* Ho6Ir5 in Immm, neutral holmium vacancy, Ho-rich: r2SCAN formation enthalpy 3.31 eV
* NaZn3GaSe5 in P212121: HSE06 theoretical smallest valence-to-conduction band separation at the same k-point 2.39 eV
* W4CuSi7 in P4mm: r2SCAN total magnetic moment per atom 0.00 μB/atom
* CoSe (12-32) in R3m, spin-paired calculation: PBEsol surface energy per unit area 0.78 J/m^2
* Mg3Sc2N4 in P-3m1: r2SCAN atomic volume 11.9 Å³ per atom
* Pd15As2 in R-3: r2SCAN atomic volume 15.3 Å³ per atom
* BaCdSiSe4 (010) in I222: HSE06, as a correction to r2SCAN+rVV10 ionization energy (HSE06) 6.20 eV, EA (HSE06) 3.35 eV
* Ba2AlTaO6 in Fm-3m: HSE06 total magnetic moment per atom 0.00 μB/atom